Calculations on Sr2CePaP4 [P2/m] with HSE yield a theoretical minimum vertical gap between the valence and conduction bands of 0.82 eV.
Calculations on Li₂PuN₂ [P-3m1, trigonal] with r²SCAN yield a saturation magnetic polarisation Js of 0.80 T and a spin polarization ratio at the Fermi level of 100 %.
Calculations on K6Hg3F14 [P3] with r²SCAN yield an energy separation between the spin-up and spin-down valence band maxima of 0.02 eV and an energy of the other spin channel's band edge above the conduction band minimum of 3.13 eV.
With r²SCAN, we obtain for ZrNb₅C₆ [C2/m, monoclinic] a ΔEf of -0.70 eV per atom.
With r2SCAN+rVV10, we obtain for CaAu₂SnS₄ [I222, orthorhombic] a density-of-states mass md* for holes of 0.80 m₀, a Nv at 300 K of 1.8e+19 cm^-3 and a splitting of the top two valence bands of 0.89 eV.
Calculations on Y₂MnNi₃Ge₄ [P-4m2, tetragonal] with r²SCAN yield a normalized volume derivative of the magnetic moment, (V/M)(dM/dV) of 0.75 and a bulk modulus of 119 GPa.
With r²SCAN, we obtain for SrLaNi2P2 [P-3m1] a C11 of 176 GPa, a C12 of 74.5 GPa, a C13 of 57.6 GPa, a C33 of 143 GPa, a C44 of 46.9 GPa and a C14 of -5.9 GPa.
With r²SCAN, we obtain for AgCuF5 [P-1] a ΔE to next VB (same spin) of 0.54 eV.